DFT results

According to ωB97M-V/C-PCM//B3LYP-D4, the aqueous cleavage of the Ti-N bond of Ti(OOH)(OH)2-NHTi(OH)3 (a cluster model of titanium nitride in peroxide) by H3PO4 (3 additional explicit water molecules, 1 M etchant, pathway in which the metal first binds the incoming group) (remark: this method missed its lab check; includes the metal's uptake of water; the metal may hold too few waters; forms with a further bridge, which can be much lower, were left out) has a Gibbs energy of the reactant complex relative to the separated reactants (25 °C) of -51.0 kJ/mol, a Gibbs energy of the first transition state relative to the separated reactants (Ti-O forms, 25 °C) of -11.5 kJ/mol, a Gibbs energy of the intermediate relative to the separated reactants (with the bond whole and a new group other than water on the metal, 25 °C) of -57.3 kJ/mol, a Gibbs energy of the second transition state relative to the separated reactants (Ti-N breaks and H transfer, 25 °C) of -26.5 kJ/mol and a Gibbs energy of the product complex relative to the separated reactants (25 °C) of -137.8 kJ/mol.
According to PBE0-D3(BJ)/SMD//B3LYP-D4, the aqueous cleavage of the Si-O bond of Si(OH)3-OC(O)CH3 (a cluster model of deposited SiO2) by HF (3 further explicit waters, etchant at 1 mol/L, associative path) (remark: this method missed its lab check) has a Gibbs energy of the reactant complex relative to the separated reactants (25 °C) of 11.3 kJ/mol, a Gibbs energy of the first transition state relative to the separated reactants (Si-F forms and 2 H transfers, 25 °C) of 40.2 kJ/mol, a Gibbs energy of the first intermediate relative to the separated reactants (adduct, 25 °C) of 12.0 kJ/mol, a Gibbs energy of the second transition state relative to the separated reactants (H transfer, 25 °C) of 5.4 kJ/mol, a Gibbs energy of the second intermediate relative to the separated reactants (adduct, 25 °C) of 5.0 kJ/mol and a Gibbs energy of the product complex relative to the separated reactants (25 °C) of -28.8 kJ/mol.